First-principles data

* monoclinic HfO₂, S substituting for O neighboring S substituting for O, charge +1, spin 1/2, on the O site with 3 Hf at a mean 2.08 Å and the O site with 3 Hf at a mean 2.08 Å, about C1 symmetry, nucleus: O with 4 Hf at 2.14 to 2.26 Å, 2.97 Å from the atom with the most spin: HSE06 hybrid DFT (remark: this charge is never the stable one) ¹⁷O principal hyperfine coupling constant (smallest in magnitude) -7.14 MHz, ¹⁷O A-tensor eigenvalue of intermediate magnitude -7.17 MHz, ¹⁷O principal hyperfine coupling constant (largest in magnitude) -14.6 MHz, core-polarization contribution to the ¹⁷O isotropic hyperfine coupling constant 1.84 MHz
* quartz-type GeO₂, migration of the Cu interstitial, path: the lowest for long-range travel along one line, charge +2: DFT (PBEsol) (remark: a rival form or path lies close; the supercell may bias an open shell's anisotropy; not checked against measurements) lowest principal component of the activation elastic dipole tensor, transition state minus the orientation average of the ground state (positive if the crystal expands) -0.5 eV, middle principal value of the elastic dipole difference between the transition state and the orientational average of the ground state, positive for expansion 1.0 eV, highest principal value of the activation elastic dipole tensor (saddle point minus orientation-averaged ground state, positive for expansion) 1.9 eV
* bare β-Si₃N₄ (0001) surface, surface Si atom (bonded to 3 N, and to Cl of the adsorbate; 0.2 Å below the adsorbate-free surface's top heavy atom; one of 2 alike) beside reacted Si2Cl6 (split into Cl4Si2 (on N and Si) and 2 × Cl (on Si)), coverage = 0.67/nm2: r²SCAN+rVV10 (remark: the surface is metastable, as it has a lower form; other products may be lower) minimum bond distance r_min(Si–N) 1.73 angstrom, distance from Si to its farthest bonded N neighbor 1.76 angstrom, Si–Cl(ads) bond length 2.02 angstrom
* perovskite-type PbTiO₃ in which zirconium replaces 4 of the titanium atoms in 8 formula units, monoclinic Cc, single special quasirandom structure at zero stress, pseudocubic axes a ≤ b ≤ c: r²SCAN+rVV10 (remark: not checked against measurements) a-axis lattice constant 4.012 angstrom, unit cell parameter b 4.090 angstrom, c-axis lattice constant 4.090 angstrom, V/Z 67.11 Å^3, mean angle subtended at a shared anion by adjacent octahedral cations 163.6 deg, maximum deviation of the cell angles from 90° 0.6 deg
* α-Al₂O₃, Cl substituting for O neighboring Zn substituting for Al, charge +1, spin 1/2, about C1 symmetry, nucleus: Al with 6 O at 1.85 to 1.96 Å, 1.96 Å from the atom with the most spin: PBEsol on HSE06 geometries ²⁷Al CQ 3.59 MHz, Voronoi atomic spin population ρ -0.003 electrons
* *Rh(CH₂CHCH₂)(CO)₂ → *Rh(CH₂CHCH)(CO)₂ + *H on Rh(211) predosed with hydrogen to 11.2 atoms nm⁻², surface cell area 1.07 nm²: r²SCAN+rVV10//rev-vdW-DF2 (remark: the same calculation in rev-vdW-DF2 missed its lab check on clean surfaces' barriers; the layer rearranges into a higher form than its reference, and a lower one may exist; the slab's lower magnetic state isn't used; it binds differently on the clean surface) difference in gas-referenced transition-state energy between the covered and clean surfaces (covered − clean) 1.17 eV
* beta-Ga2O3 (space group C2/m), Be on Ga's site next to Zn on Ga's site, in its lowest form at each charge: HSE06 hybrid DFT (remark: the supercell may bias an open shell's anisotropy; not checked against measurements) biaxial strain coefficient of the formation energy ((001) plane, tensile strain positive) in charge state -1, Fermi energy at the valence-band maximum 63 meV/%, strain coefficient of the formation energy for uniaxial stress along [100], tension positive, charge state q = -1, EF = VBM 2 meV/%
* HfSiO4 (space group I41/amd), N on O's site next to Ti on Hf's site, charge 0, spin 1/2, about Cs symmetry, nucleus: O with 1 Si at 1.62 Å, 1 Hf at 2.09 Å and 1 Ti at 2.26 Å, 2.75 Å from the atom with the most spin, mean of 2 alike: HSE06 hybrid DFT atomic p spin population ρp (PAW sphere) 0.010 electrons
* ZrHfO₄ (space group Pc), W substituting for Hf, polar orthorhombic phase, Hf and Zr in alternate (001) planes, charge -2, spin 1, about C1 symmetry, nucleus: Zr with 7 O at 2.04 to 2.27 Å, 3.42 Å from the atom with the most spin: r²SCAN on HSE06 geometries (remark: not checked against measurements; this charge is never the stable one) quadrupolar coupling constant of ⁹¹Zr 18.5 MHz
* ligand-exchange pathway from BH(CH₃)₂ + SiH₄ to BH₂CH₃ + SiH₃CH₃ in the gas phase: CCSD(T)//ωB97X-D3(BJ) (remark: not checked against measurements) ΔHr(T = 298 K) 13.9 kJ mol⁻¹
* amorphous In-Zn-O with In:Zn = 1:1, O atom (of a hydroxyl; neighbours In at 2.26 Å (which has 5 O), In at 2.27 Å (6 O), In at 2.37 Å (6 O); H at 0.978 Å; 0.98 Å from the defect) at interstitial H (charge +1; as a hydroxyl; nearest metals In at 2.6 Å, In at 2.7 Å, In at 2.7 Å, In at 2.8 Å and In at 2.9 Å): LAK ΔSCF on r²SCAN geometries (remark: a learned potential made the glass; without the cell's charged background, about 0.2 eV higher per unit of positive charge) oxygen 1s core-level binding energy minus its mean value in the film without defects 2.19 eV
* perovskite-type NaTaO₃, (111)-oriented film under -2% biaxial strain, space group P21/c, pseudocubic axes with a ≤ b ≤ c, single domain, 0 K, constant strain: DFT-LDA (remark: the same calculation in r2SCAN+rVV10 missed its lab check; the soft mode is very sensitive to the pseudopotentials) average static dielectric constant 85.1, static relative permittivity along the film normal 106, total (electronic + ionic) dielectric constant along a 78.9, static dielectric tensor component εbb 88.3, c-axis static κ 88.3
* stibnite Sb₂S₃, Nb substituting for Sb, substitutional on Wyckoff letter c (multiplicity 4), sulfur coordination number 5, mean neighbour distance 2.70 Å: HSE06 hybrid DFT (remark: less sure for a partly filled d or f shell) E(+2/+1) - E_VBM 0.99 eV, E_CBM - E(+2/+1) 0.85 eV, E(+1/0) - E_VBM 1.27 eV, E_CBM - E(+1/0) 0.57 eV, E(0/−2) - E_VBM 1.49 eV, E_CBM - E(0/−2) 0.34 eV
* 4H-SiC (space group P63mc), B on Si's site next to Mg on Si's site, 4H polytype, charge -1, spin 1, on the quasi-cubic site of Si and the quasi-cubic site of Si, about C1 symmetry, nucleus: C with 3 Si at 1.83 Å and 1 Mg at 2.09 Å, 3.6 Å from the atom with the most spin: r²SCAN on HSE06 geometries (remark: the ground state is unsure) Voronoi atomic spin population ρ 0.111 electrons
* tetragonal PbTiO₃(001) thin film (space group P4mm) with palladium (001) top and bottom electrodes shorted together, film of 16 cation layers, bottom termination TiO₂, top termination PbO, face-centred cubic Pd electrodes matched to the film lattice, ideal abrupt interfaces, single-domain: r²SCAN+rVV10 (remark: not checked against measurements; a band edge is near the Fermi level in r2SCAN+rVV10, so carriers may spill into the film) shift in the average of the top and bottom electron barriers on switching the polarization from down to up 0.20 eV
* reaction SiBr* + H* → HBr* + Si* on Mo/Si-terminated tetragonal MoSi2(110): rev-vdW-DF2 (remark: not checked against measurements) ΔEr (each adsorbed species calculated separately) 0.82 eV
* Cl-covered Ge(001)-2×1, neutral N atom on Ge's site, 1.28 nm² surface cell: r²SCAN+rVV10 (remark: this method missed its lab check; includes a rearrangement of the surface) energy change on moving the atom from the ninth to the second layer -0.77 eV, segregation energy from layer 9 to layer 3 (between dimer rows), negative if favorable 0.21 eV, ΔE(9→4) between dimer rows, negative when favorable 0.15 eV
* ScAl₃ (space group Pm-3m), Hf randomly substituted for Sc, 12.0 defects per 100 lattice sites, i.e. 48% of the Sc sublattice: DFT (PBEsol) minimum Hf–Hf nearest-neighbor distance 4.05 angstrom, minimum Hf–Sc nearest-neighbor distance 4.04 angstrom, minimum Hf–Al nearest-neighbor distance 2.86 angstrom, minimum Sc–Sc nearest-neighbor distance 4.05 angstrom, minimum Sc–Al nearest-neighbor distance 2.86 angstrom, minimum Al–Al nearest-neighbor distance 2.86 angstrom
* reaction CH3* → CH2* + H* on Ni-terminated δ-Ni2Si(100) (axes b < a < c) precovered with 7.6 CH3 per nm², surface cell area 1.05 nm²: rev-vdW-DF2 (remark: this method missed its lab check on clean surfaces' barriers; the layer rearranges into a higher form than its reference, and a lower one may exist; the search may have missed a lower arrangement of the layer) ETS − EIS, with the adsorbed reactant as initial state 0.60 eV, reverse activation energy relative to the separately adsorbed products 0.31 eV, difference in gas-referenced transition-state energy between the covered and clean surfaces (covered − clean) 1.13 eV
* OH/H-terminated Si(100)-(2×1) (one of each per dimer, all OH on the same side of the dimer row), Si atom (bonded to 2 F, and to O of the surface) of intact adsorbed SiF2, coverage = 0.85/nm2: PBEsol ΔSCF on r²SCAN+rVV10 geometries (remark: not checked against measurements; the surface is metastable, as it has a lower form; at best metastable, as a reacted form is lower) Si 2p3/2 chemical shift referenced to the silicon atom bonded to 2 F in the free SiF₂ molecule -3.68 eV
* AlNi (space group Pm-3m), Ti randomly substituted for Al, concentration 6% on the aluminum sublattice, 2.8 per 100 sites overall, frozen ions, orientationally averaged: PBEsol + Kubo-Greenwood ρ_res 20.4 micro-ohm cm, specific residual resistivity of the defects ρ0/c 7.2 μΩ cm per % of sites
* bromine-doped cubic ZnS (space group F-43m), 6.25% S-site substitution, 1.6×10²¹ cm⁻³, neutral impurities periodically arranged on sites of -43m symmetry, cell dimensions from r2SCAN for the undoped crystal: r2SCAN meta-GGA (remark: not checked against measurements) interatomic distance from Br averaged over its first nearest neighbors (1NN) 2.641 angstrom, displacement of the Br atom from its ideal lattice site 0.00 angstrom, average distance from the original host atom to its nearest neighbors before substitution 2.334 angstrom
* bulk crystalline HfF₄ (space group C2/c), etch reaction HfF4(s) + 2 H2O(g) → HfF2(OH)2(g) + 2 HF(g): ωB97M-V//r²SCAN+rVV10 (remark: only r2SCAN+rVV10 has a lab check's verdict) total reaction energy per atom removed 3.72 eV
* bare Pd(111), ordered monolayer of the amine C4H11N (R-NH2 → RNH2*, R = butyl): BEEF-vdW on rev-vdW-DF2 geometries (remark: this kind of calculation missed its lab check; r2SCAN+rVV10's magnetism here may be an artefact) SAM packing density with the lowest energy per adsorbate (3.81 vs 4.36 vs 5.09) 3.81 molecules/nm²
* polar o-Hf₀.₅Zr₀.₅O₂ co-doped on the cation sublattice with La (6.25%) and P (6.25%), stress-free cell, one SQS of composition Hf₁₄Zr₁₄La₂P₂O₆₄, uniform +P to -P reversal, polar ↔ spacer layers: r²SCAN+rVV10 (remark: the polar phase is strongly distorted; a more distorted form of the stress-free polar phase is lower) saddle-point volume per cation site 34.34 Å^3, computed band gap (at the transition state) 4.26 eV
* the aqueous half-reaction [WOCl2(OH)2(H2O)]⁻ + H⁺ + e⁻ ⇌ [WCl2(OH)3(H2O)]⁻: r²SCAN-D4/SMD//B3LYP-D4 with 12 explicit outer waters (remark: the method's mean absolute error on like measurements is 0.30 V) standard reduction potential on the SHE scale -0.71 V
* ZnO, Na substituting for Zn neighboring Na substituting for Zn, charge -1, spin 1/2, about Cs symmetry, nucleus: O with 3 Zn at 1.92 to 1.93 Å and 1 Na at 2.19 Å, 3.3 Å from the atom with the most spin: DD-PBE0 on HSE06 geometries isotropic hyperfine interaction with the oxygen-17 nucleus -3.25 MHz, anisotropic part b of the ¹⁷O hyperfine interaction (A∥ = a_iso + 2b) -4.86 MHz, quadrupolar coupling constant χ of oxygen-17 3.55 MHz, Voronoi atomic spin population ρ 0.027 electrons
* gaseous Pt(CO)2(PMe3), name: dicarbonyl(trimethylphosphine)platinum: ωB97M-V//ωB97X-D3(BJ) vacated-MO fraction outside the free atoms' occupied AO shells (vertical ionization) 4 %, hole-orbital RMS radius (vertical ionisation) 2.1 angstrom
* the 180° domain wall on (010) in polar orthorhombic (Pca21) Hf0.500Zr0.500O2, with the tetragonal pattern reversed and the polar layers in register, which is locally Pbca, one random arrangement of 168 sites: PBEsol on r²SCAN+rVV10 geometries (remark: not checked against measurements) domain-wall energy -24 mJ/m²
* amorphous Ga-Zn-O with Ga:Zn = 1:2, Ga atom (bonded to 4 O at 1.82 to 1.87 Å), pristine, quenched model 3: r²SCAN with semicore states (remark: such values missed their lab check; a learned potential made the glass; the sign means little, as η is near 1) quadrupole interaction constant C_Q of the ⁷¹Ga nucleus -19.5 MHz
* single interstitial Ni atom in a-Y₂O₃, -1 charge state, Fermi level at the middle of the gap, averaged over supercells using the most stable site in each: HSE06 on r²SCAN geometries (remark: not checked against measurements; a learned potential made the glass; charge or spin leaves the guest in some cells; the glass settled further in some cells) solution energy relative to an isolated Ni atom -0.38 eV
* AlSb, Si at an interstitial site, q = +2, defect density 1×10²⁰ cm⁻³, without phonon-carrier scattering: r²SCAN + T-matrix and Boltzmann transport (remark: this method missed its lab check on dopants that give free carriers; the defect's scattering is probably a little low) average inverse phonon lifetime due to defects at 0.5 THz 0.044 ns⁻¹, average inverse phonon lifetime due to defects at 1 THz 1.5 ns⁻¹, average inverse phonon lifetime due to defects at 1.5 THz 91 ns⁻¹, average inverse phonon lifetime due to defects at 2 THz 63 ns⁻¹, average inverse phonon lifetime due to defects at 3 THz 89 ns⁻¹